DFT results

[r2SCAN+rVV10 + transition-state theory with a kT/h prefactor] SiO2/Si(110), Si dangling bond (backed by three Si, a centre of the Pb family) near the interface, 0.9 Å into the Si from interface 1, total charge 0, reaction: Si• + H2 → Si-H + H (remark: one path at one site in one model; the released atom ends up bonded, not free; the same calculation in HSE06 missed its lab check): log10 of the zero-point-corrected forward rate per second (at 125 °C) = 2.2, log10 of the zero-point-corrected forward rate per second (at 400 °C) = 6.8, log10 of the zero-point-corrected reverse rate per second (at 125 °C) = 4.1, log10 of the zero-point-corrected reverse rate per second (at 400 °C) = 7.9